Computed values

According to r2SCAN, As substituting for N (site 1 of 3) in Hf2Zr4CN5 (space group Pmmm) (1 in 20) has a lattice parameter a of 3.275 angstrom, a cell length b of 4.620 angstrom, a length of lattice vector c of 9.844 angstrom, an average distance from the dopant site to its 6 nearest neighbors of 2.499 angstrom and a change in average atomic volume of 2.772 %. At the r2SCAN level, MgLa2Cu2 (space group P4/mbm) shows a lattice parameter a of 7.974 angstrom and a length of lattice vector c of 3.872 angstrom. Experiment gives MgLa2Cu2 (P4/mbm) a = 7.919 Å (Mo2FeB2 type). At the r2SCAN+rVV10 level, a freestanding sheet of monoclinic CrCoS$_2$Br$_2$ (space group P2$_1$/m) (1 layer) shows a mean nearest-neighbour distance of 2.338 angstrom, a distance between the outermost atomic planes of 5.777 angstrom, a lattice parameter a of 3.436 angstrom and a cell length b of 9.159 angstrom. At the PBEsol level, the tetragonal In$_4$Pt(101) surface (space group P4/nbm) (4.3 Å film) shows a mean nearest-neighbour distance of 2.684 angstrom, a slab thickness between the outermost nuclei of 3.988 angstrom and a min. internuclear distance of 2.645 angstrom. According to GW (G₀W₀@HSE06), trigonal OsRuSrO$_6$ (space group P312) (remark: doubtful) has a calculated maximum gap around the Fermi energy of 1.438 eV and a calculated occupied-unoccupied gap of 1.438 eV. According to r2SCAN, orthorhombic ZnCu$_6$Pt$_5$ (space group Immm) has a calculated bandgap of 0.0 eV. According to r2SCAN, a neutral Si-on-Ni antisite (13-fold site) in orthorhombic Ni$_2$Si (space group Pmmn) (36-atom cell) has an average outward displacement of the defect's nearest neighbors of -0.006 angstrom and a greatest distance moved by any host atom of 0.159 angstrom. According to v2-sregTM, a freestanding sheet of monoclinic NbZrTe$_4$ (space group C2/m) (1 layer) has a DOS within ~0.2 eV of E$_F$ of 0.572 states/eV per atom.